LaMnBiO₆ (lanthanum manganese bismuth oxide) in #149; B1WC (remark: not the ground state); volume 13.5 Å³ per atom
AgZnPO₄ (silver zinc phosphate) in #82, +1.6% (001) biaxial strain, out-of-plane dimension fixed; PBEsol+U; computed smallest direct gap 2.250 eV
NiIr3 in Pm-3m; HSE06 (remark: doubtful; without LO-TO splitting); highest zone-center phonon frequency 215 cm⁻¹
PdIn₄Sb (palladium indium antimonide) in #12; TM (remark: doubtful: it includes the strain energy of another functional's geometry); formation energy -0.05 eV per atom
FrGaO₂ (francium gallium oxide) in #122; HSE06; mean electron effective mass 0.27 electron masses
HgSb₂Se₂Cl₂ in #12, biaxially strained by +2.4% in the (001) plane; optB88-vdW; energy relative to the unstrained cell 4.127 meV/atom; mean in-plane stress, positive in tension 0.922 GPa
Ti₂NbGe₂Si₄ in #21; optPBE-vdW; volume 15.2 Å³ per atom
MgBe₂SeS₂ in #9, [001] axis strained uniaxially by -2.4%; r²SCAN; lowest optical phonon at the zone centre (negative if imaginary) 93.33 cm⁻¹
Cu₃AgCl₄ (copper silver chloride) in #121, biaxially strained by +1.6% in the (001) plane; PBEsol; energy relative to the unstrained cell 0.792 meV/atom; mean in-plane stress, positive in tension 0.399 GPa
CdNSe₃ in #148; rVV10; lowest optical phonon at the zone centre (negative if imaginary) 46.44 cm⁻¹
Mg-Zr compound Mg₃Zr₂ in #166, +3% (0001) biaxial strain, out-of-plane dimension fixed; HSE06; computed band gap 0.00 eV
BAl₄As₄Sb in #44; PET-MAD-S 1.6+D3(BJ) (machine-learned potential); shear modulus (Hill average) 42.67 GPa; Young's modulus (Hill average) 107.4 GPa; Poisson's ratio (Hill average) 0.259; Vickers hardness (empirical estimate) 6.443 GPa; longitudinal speed of sound in a polycrystal 5.651 km/s; transverse speed of sound in a polycrystal 3.223 km/s
Mn-Pd compound MnPd₈ in #139; MACE-MPA-0 (machine-learned potential); lowest optical phonon at the zone centre (negative if imaginary) 100.0 cm⁻¹
ordered Cd₀.₅Mg₀.₅S in #31, [001] axis strained uniaxially by +2.4%; optB88-vdW; computed smallest direct gap 1.829 eV
Mg₂ZnO₃ (magnesium zinc oxide) in #71; r2SCAN+D3(BJ); highest zone-centre vibration of the computed cell 577.0 cm⁻¹
Ba-Ca-Pt-Ga compound BaCaPtGa in #160; HSE06; density of states within about 0.2 eV of the Fermi level 0.760 states/eV per atom